Calculated properties

r²SCAN gives Hf4Pb2C3 (space group C2/m, No. 12) (spin-unpolarized) a mean atomic volume of 17.4 Å^3/atom.
HSE gives Hf3GeO8 (space group I-42m, No. 121) a calculated E_g (direct) of 6.57 eV and a calculated electronic band gap E_g with SOC included of 6.37 eV.
r²SCAN gives FrLi2Al6Sb3Te6 (space group P-4m2) a calculated density of 4.46 g/cm^3 and a decomposition energy (negative if stable) of 33 meV per atom.
r2SCAN, against HSE06's band edges predicts that an arsenic atom occupying a selenium lattice site (AsSe) in Lu3CuSiSe7 (space group P63, No. 173) has a donor energy level below the bottom of the conduction band of 2.24 eV, an acceptor energy level E_A measured from the top of the valence band of 0.66 eV, a deepest defect level measured from the nearest band edge of 0.66 eV, a defect luminescence band maximum of 1.38 eV and a classical capture barrier height in the configuration coordinate diagram of 1.14 eV.